Simulation summary

According to GFN1-xTB (tight binding), tetragonal Zr2CuS4 (zirconium copper sulfide) (space group I4_1/amd, tetragonal) has a density of states within about 0.4 eV of the Fermi energy of 1.754 states/eV per atom.
According to LDA, tetragonal intermetallic Hf9In2Ga25 (space group I4/mmm, tetragonal) (far configuration) has a density of states within about 0.4 eV of the Fermi energy of 0.276 states/eV per atom.
At the r²SCAN level, monoclinic CrAlB (chromium aluminum boride) (space group P2/m, monoclinic) shows a density of states within about 0.4 eV of the Fermi energy of 0.570 states/eV per atom.
According to r2SCAN+SOC, a Ta-for-Hf substitution (6-fold site) in tetragonal Hf5Si4 (hafnium silicide) (space group P4_12_12, tetragonal) (on 1 of 20 sublattice sites) has a density of states within about 0.4 eV of the Fermi energy of 0.456 states/eV per atom.
According to GGA-PBEsol, a neutral vacant Rh site in cubic intermetallic Fe4RhPt (space group F-43m, cubic) (24-atom supercell) has a density of states within about 0.4 eV of the Fermi energy of 1.090 states/eV per atom, a spin polarization near the Fermi level of 18.05 %, a total spin magnetic moment of the cell of 38.29 μB and a largest local magnetic moment (spin contribution) of 2.228 μB.
At the HSEsol level, an I-for-Se substitution (next to 3 Cu and 1 Ti) in tetragonal TiCu6GeSe8 (space group I-4m2, tetragonal) (on 1 of 16 sublattice sites) shows a density of states within about 0.4 eV of the Fermi energy of 0.383 states/eV per atom.
At the r2SCAN+SOC level, a neutral K interstitial in K8Na3Tl13 (space group R-3m) (24-atom cell) (remark: doubtful: the average over energy may be far from the value at the Fermi level itself, and can even change the other way) shows a density of states within about 0.4 eV of the Fermi energy of 0.273 states/eV per atom.
According to r2SCAN+D3(BJ)-ATM, a Ga-for-Sn substitution (next to 4 Sn) in tetragonal SiSn (space group I-4m2, tetragonal) (on 1 of 25 sublattice sites) has a density of states within about 0.4 eV of the Fermi energy of 0.109 states/eV per atom.